Q: What does rev-vdW-DF2 give for Si3H8* → SiH3SiH2SiH2* + H* on Cl-precovered, Si-terminated Mo3Si(110) (8.9 Cl/nm²) (1.35 nm² cell) (remark: the barrier may be too high, as the path starts above the reactants' lowest state; the saddle has no imaginary mode on a rigid slab; the layer rearranges into a higher form than its reference, and a lower one may exist; the barrier may be too low, as DFT didn't follow the whole path)?
A: The Si-H bond length in the transition state (breaking bond) is 1.86 angstrom, the total net Bader charge of the adsorbed species in the TS geometry is -0.10 e and the ZPE correction to E_a,fwd is -0.01 eV.

Q: What does rev-vdW-DF2 give for the reaction SiHCl3* → SiCl3* + H* on Ni/Si-terminated NiSi(111) precovered with 1.7 CH2CHCH2 per nm² (1.16 nm² cell)?
A: The Si-H bond length in the transition state (breaking bond) is 1.56 angstrom, the TS imaginary mode frequency with a frozen slab (absolute value) is 78 cm^-1, the total net Bader charge of the adsorbed species in the TS geometry is -0.11 e and the ZPE correction to E_a,fwd is -0.03 eV.